First-principles data

When the (F_O + Vac_O) complex in rutile germania (#136) (0 charge state, S = 1/2, near-C2v symmetry) is calculated with PBEsol on HSE06 geometries, the total spin population on the F atoms is 0.04 electrons, the total spin population on the Ge atoms is 0.54 electrons and the total spin population on the O atoms is 0.43 electrons.